Computed values

Crystal  Case  Functional  Remark  Initial-state O 1s core-level shift (CLS) from the mean O binding energy in the defect-free film [eV]  O 1s BE shift (initial state only, same atom, defective minus pristine) [eV]
gallium zinc oxide (amorphous, 1 Ga per 1 Zn)  O atom (bonded to 2 Ga and 1 Zn; 3.08 Å from the defect) at an O vacancy (charge +2; the missing O was bonded to 1 Ga and 2 Zn; nearest metals Ga at 2.3 Å, Zn at 2.4 Å, Zn at 2.9 Å, Ga at 2.9 Å and Ga at 3.1 Å)  r²SCAN  not checked against measurements; a learned potential made the glass; without the cell's charged background, about 0.2 eV higher per unit of positive charge; with the core hole its sign may differ  0.23  0.42
indium zinc oxide (amorphous, 2 In per 1 Zn)  O atom (bonded to 4 In; 3.11 Å from the defect) at an O vacancy (charge +2; the missing O was bonded to 3 In; nearest metals In at 2.3 Å, In at 2.7 Å, In at 2.8 Å, Zn at 2.9 Å and Zn at 3.0 Å)  r²SCAN  not checked against measurements; a learned potential made the glass; includes a lasting rearrangement of the glass; without the cell's charged background, about 0.2 eV higher per unit of positive charge; with the core hole its sign may differ  -0.15  0.22
indium gallium oxide (amorphous, 1 In per 5 Ga)  O atom (bonded to 3 Ga; 2.50 Å from the defect) at an O vacancy (charge 0; the missing O was bonded to 4 Ga; nearest metals Ga at 1.9 Å, Ga at 1.9 Å, Ga at 2.4 Å, Ga at 2.8 Å and Ga at 3.1 Å)  r²SCAN  not checked against measurements; a learned potential made the glass; includes a lasting rearrangement of the glass; with the core hole its sign may differ  0.24  0.11
amorphous multicomponent oxide with In, Ga and Zn cations in a mole ratio of 1:4:1  O atom (bonded to 1 Ga and 2 Zn; 3.16 Å from the defect) at an O vacancy holding two H (charge 0; as two H on metals; the missing O was bonded to 3 Ga and 1 Zn; nearest metals Ga at 1.7 Å, Ga at 2.0 Å, Ga at 2.4 Å, Zn at 2.7 Å and Ga at 3.5 Å)  r²SCAN  not checked against measurements; a learned potential made the glass; with the core hole its sign may differ  -0.83  0.01
indium gallium oxide (amorphous, 1 In per 2 Ga)  O atom (bonded to 1 In and 2 Ga; 3.17 Å from the defect) at interstitial H (charge -1; as H on metal; nearest metals Ga at 1.6 Å, In at 1.9 Å, Ga at 2.9 Å, Ga at 3.3 Å and In at 3.6 Å)  r²SCAN  not checked against measurements; a learned potential made the glass; usually not the lowest form at this charge; without the cell's charged background, about 0.2 eV higher per unit of positive charge; with the core hole its sign may differ  -0.66  0.00
gallium zinc oxide (amorphous, 5 Ga per 1 Zn)  O atom (bonded to 2 Ga and 1 Zn; 3.68 Å from the defect) at interstitial H (charge +1; as a hydroxyl; nearest metals Ga at 2.3 Å, Zn at 2.4 Å, Zn at 2.8 Å, Ga at 3.0 Å and Ga at 3.3 Å)  r²SCAN  not checked against measurements; a learned potential made the glass; without the cell's charged background, about 0.2 eV higher per unit of positive charge; with the core hole its sign may differ  -0.40  0.24
amorphous In-Ga-Zn oxide (In:Ga:Zn = 3:1:1)  O atom (bonded to 3 In and 1 Zn; 2.95 Å from the defect) at interstitial H (charge -1; as a hydroxyl; nearest metals Zn at 2.5 Å, Ga at 2.7 Å, In at 2.7 Å, Zn at 2.7 Å and In at 2.9 Å)  r²SCAN  not checked against measurements; a learned potential made the glass; it may ionize in a larger cell; metals trap two of the electrons, and in HSE06 such forms are almost never as stable as charge +1; without the cell's charged background, about 0.2 eV higher per unit of positive charge; with the core hole its sign may differ  0.20  -0.19
amorphous In-Ga-Zn oxide (In:Ga:Zn = 3:2:1)  O atom (bonded to 2 In and 1 Ga; 2.66 Å from the defect) at an O vacancy holding one H (charge -1; as H on metal; the missing O was bonded to 1 In, 2 Ga and 1 Zn; nearest metals Ga at 1.8 Å, In at 1.9 Å, Ga at 2.3 Å, Zn at 2.3 Å and Ga at 3.5 Å)  r²SCAN  not checked against measurements; a learned potential made the glass; metals trap two of the electrons, and in HSE06 such forms are almost never as stable as charge +1; without the cell's charged background, about 0.2 eV higher per unit of positive charge; with the core hole its sign may differ  0.11  0.22
amorphous multicomponent oxide with In, Ga and Zn cations in a mole ratio of 10:1:1  O atom (bonded to 3 In; 3.66 Å from the defect) at interstitial H (charge -1; as H on metal; nearest metals In at 1.8 Å, Ga at 2.3 Å, In at 2.9 Å, In at 2.9 Å and In at 3.7 Å)  r²SCAN  not checked against measurements; a learned potential made the glass; usually not the lowest form at this charge; without the cell's charged background, about 0.2 eV higher per unit of positive charge; with the core hole its sign may differ  -1.06  -0.08